Simulation summary

crystal & space group & system & functional & remark & result \\
\hline
beta-BiFeO3 & Pnma & (100)-oriented surface, film 8.3 angstroms in thickness & HSE & not the ground state & ⟨dNN⟩ 2.020 angstrom; geometric slab thickness excluding atomic radii 7.505 angstrom; smallest interatomic separation 1.862 angstrom \\
AgTaO3 & P4/mbm & (100)-oriented surface, film 8.3 angstroms in thickness & HSE & - & ⟨dNN⟩ 2.014 angstrom; geometric slab thickness excluding atomic radii 7.630 angstrom; smallest interatomic separation 1.823 angstrom \\
ScAuAg & - & slab cut parallel to the (100) plane, thickness ≈ 9 Å, Cu substituted for the outermost Ag & GGA-PBEsol & - & ⟨dNN⟩ 2.713 angstrom; geometric thickness (center to center of the outermost atoms) 6.832 angstrom; distance from a substituted site to the nearest host atom in the film 2.647 angstrom \\
orthorhombic LuFeO3 & Pnma & (100)-oriented surface, film 5.5 angstroms in thickness & HSE & - & ⟨dNN⟩ 1.957 angstrom; geometric slab thickness excluding atomic radii 4.527 angstrom; smallest interatomic separation 1.880 angstrom \\
PtSn2 & P21/c & (010) surface, 9.9 Å film & r²SCAN & - & ⟨dNN⟩ 2.636 angstrom; geometric slab thickness excluding atomic radii 8.397 angstrom; smallest interatomic separation 2.614 angstrom \\
W2S3Te & P2/m & two-dimensional structure, 2-layer stack & HSE06+D3 & - & ⟨dNN⟩ 2.440 angstrom; geometric thickness (center to center of the outermost atoms) 10.07 angstrom; average interlayer distance d 6.829 angstrom \\
Ba3Pb5 & Cmcm & (110) surface, 14.0 Å film & r²SCAN & - & ⟨dNN⟩ 3.307 angstrom; geometric slab thickness excluding atomic radii 13.90 angstrom; smallest interatomic separation 3.075 angstrom \\
SrScHfPt2 & I-4m2 & (100)-oriented surface, film 9.1 angstroms in thickness & r²SCAN & - & ⟨dNN⟩ 2.744 angstrom; geometric slab thickness excluding atomic radii 6.915 angstrom; smallest interatomic separation 2.537 angstrom \\
In4AlPAs4 & I-4m2 & (100) surface, 4.2 Å film & HSE & - & ⟨dNN⟩ 2.510 angstrom; geometric slab thickness excluding atomic radii 2.928 angstrom; smallest interatomic separation 2.393 angstrom \\
Ruddlesden-Popper Ba2SnO4 & I4/mmm & (100)-oriented surface, film 4.2 angstroms in thickness & HSE & - & ⟨dNN⟩ 2.203 angstrom; geometric slab thickness excluding atomic radii 3.152 angstrom; smallest interatomic separation 2.012 angstrom \\
Nb3MoCN2 & Immm & (100)-oriented surface, film 6.5 angstroms in thickness & r²SCAN & - & ⟨dNN⟩ 2.095 angstrom; geometric slab thickness excluding atomic radii 4.718 angstrom; smallest interatomic separation 1.985 angstrom \\
CoRhAs2 & P21/m & (010)-oriented surface, film 7.0 angstroms in thickness & r²SCAN & - & ⟨dNN⟩ 2.321 angstrom; geometric slab thickness excluding atomic radii 5.966 angstrom; smallest interatomic separation 2.231 angstrom \\